crystal	space group	functional	rigidity modulus [GPa]	E-modulus [GPa]
rhombohedral Zr2CS	R-3m, #166	r2SCAN	102	253
orthorhombic Cr2WO6	Pbcn, #60	r2SCAN+U+rVV10	90	235
HfSnO4	P2/c	r2SCAN+rVV10	87	228
hexagonal Na6WP4	P63mc, #186	r2SCAN	17	43
monoclinic Zn3Al2Te6	C2, #5	r2SCAN+rVV10	23	59
monoclinic Sc6GeS5	C2/m, #12	r2SCAN	62	154
monoclinic GaAl2As3	Cc, #9	r2SCAN	46	114
tetragonal PuIn2Sb	P4/mmm, #123	r2SCAN	26	68
cubic AgAuCd2	Fm-3m, #225	r2SCAN	18	50
Sc3Si2	P4/mbm	r2SCAN	68	165
orthorhombic NbRuSi	Ima2, #46	r2SCAN	97	256
cubic LiGa	Fd-3m, #227	r2SCAN	41	98